We ran SevenNet-0+D3(BJ) (machine-learned potential) on trigonal In$_{2}$GaAsSb$_{2}$ in #156 (-0.75% biaxial strain parallel to (0001)) and found that its ΔE vs. the undeformed cell is 0.685 meV/atom and its average in-plane normal stress (+ tensile, − compressive) is -0.484 GPa. We ran PET-OMAD-S+D3(BJ) (machine-learned potential) on monoclinic ordered Sc$_{0.5}$In$_{0.25}$Ga$_{0.25}$N in #10 (+0.8% biaxial strain parallel to (001)) and found that its ΔE vs. the undeformed cell is 1.934 meV/atom and its average in-plane normal stress (+ tensile, − compressive) is 3.516 GPa. When 9R-barium ruthenate (uniaxially strained by +1.6% along [0001]) is calculated with HSE12s+SOC, the ΔE vs. the undeformed cell is 2.373 meV/atom and the axial stress under uniaxial loading (tensile positive) is 3.510 GPa. When HgCd4SeTe4 in R3m (+1.5% biaxial strain in the (0001) plane, other dimensions held) is calculated with SevenNet-l3i5 (machine-learned potential), the ΔE vs. the undeformed cell is 4.014 meV/atom and the average in-plane normal stress (+ tensile, − compressive) is 1.177 GPa.